{"formula": "TiVO4", "sg": "P21/c, #14", "xc": "PBEsol", "N(E) within ~0.4 eV of E_F [states/eV per atom]": 0.421, "spin polarization around the Fermi energy [%]": 81.91, "max. atomic spin moment m_s [Bohr magnetons]": 0.907}
{"formula": "NbMoCSi", "sg": "R3m, #160", "case": "(11-20) biaxial strain, ε = -2.4%", "xc": "PET-MAD-S 1.6 (machine-learned potential)", "atomic volume [Å^3/atom]": 13.2}
{"formula": "In4Ga3ScN8", "sg": "Pm, #6", "xc": "GFN1-xTB (tight binding)", "lowest ω_opt(Γ) (< 0 if imaginary) [cm⁻¹]": 39.03}
{"formula": "NbMo", "sg": "I41/amd, #141", "xc": "WC", "N(E) within ~0.4 eV of E_F [states/eV per atom]": 0.655}
{"formula": "Cd4SeS3", "sg": "P-43m, #215", "xc": "r²SCAN+D4", "remark": "without LO-TO splitting", "maximum zone-center phonon frequency (no LO-TO splitting) [cm⁻¹]": 281}
{"formula": "ThOs2Si2", "sg": "I4/mmm, #139", "case": "uniaxial [001] strain of -1.5%", "xc": "PBEsol", "atomic volume [Å^3/atom]": 17.0}
{"formula": "MoTiSe3Te", "sg": "P21/m, #11", "xc": "r²SCAN+rVV10", "N(E) within ~0.4 eV of E_F [states/eV per atom]": 0.290}
{"formula": "Pb2RuGeO6", "sg": "I4/m, #87", "xc": "MACE-MPA-0 (machine-learned potential)", "formation enthalpy [eV/atom]": -1.25}